First-principles data

formula  symmetry  theory  wavelength of the dip in reflectivity [nm]  reflectance at the dip [%]
Sc4Pt2AuZn  R-3m  r2SCAN meta-GGA  460  24
BaLa4S5  C2/m  r2SCAN+rVV10  560  15
SrGaSi  P-6m2  r2SCAN meta-GGA  630  30
ScIrPdSn  F-43m  r2SCAN meta-GGA  680  33